Calculated properties

Compound & System & Theory & Remark & ¹⁷O C_Q [MHz] \\
\hline
InGaZnO$_{4}$ (amorphous, quench rate = 270 K/ps) & O atom (bonded to 1 Ga and 2 Zn at 1.83 to 1.92 Å), defect-free, quenched sample 1 & LAK on r²SCAN geometries & such values missed their lab check; a learned potential made the glass & 4.53 \\